scalar-relativistic r2SCAN predicts that an isolated neutral Mg–Mg atom pair (lowest-lying electronic state obtained) has a highest occupied molecular orbital (HOMO) energy at r = 2.4 Å of -3.68 eV, a highest occupied molecular orbital (HOMO) energy at r = 2.6 Å of -3.77 eV, a highest occupied molecular orbital (HOMO) energy at r = 2.8 Å of -3.87 eV, a highest occupied molecular orbital (HOMO) energy at r = 3 Å of -3.97 eV and a highest occupied molecular orbital (HOMO) energy at r = 3.25 Å of -4.10 eV.